{"compound": "Ti2Pt2InSb (titanium platinum indium antimonide)", "space_group": "#122", "method": "MACE-MPA-0 (machine-learned potential)", "Voigt–Reuss–Hill shear modulus [GPa]": 47.66, "E_Hill [GPa]": 126.9, "C11 [GPa]": 174.4, "C12 [GPa]": 101.8, "C13 [GPa]": 98.38, "C33 [GPa]": 180.7}